Computed values

With r²SCAN+rVV10, we obtain for initially bare GaN(10-10), after adsorbing 8.1 Cl per nm² (0.99 nm² cell) (remark: a rebuilt layer, which a real surface needn't reach) a number of broken back bonds in the cell of 9.

Calculations on I-for-H exchanged 4H-SiC(000-1) (12.2 per nm²) starting from one H on every top C (cell area 0.98 nm²) with r²SCAN+rVV10 (remark: a rebuilt layer, which a real surface needn't reach; on the hexagonally stacked one of this polytype's two terraces) yield a number of broken back bonds in the cell of 24.